Calculated properties

At the PBEsol level, a (100)-oriented surface of VTiO4 [Cmmm, #65] (t_film = 6.4 Å) (remark: doubtful) shows an average DOS within approximately ±0.2 eV of the Fermi level of 0.226 states/eV per atom and a spin polarization near the Fermi level of 93.93 %.
At the rev-vdW-DF2 level, orthorhombic PtSi [Pnma] shows an average DOS within approximately ±0.2 eV of the Fermi level of 0.225 states/eV per atom.